Computed values

HSE06@PBE gives the (11-20) surface of MgZnTe2 (P3m1) (4.4 Å film) a calculated smallest valence-to-conduction band gap at the same k-point of 3.606 eV.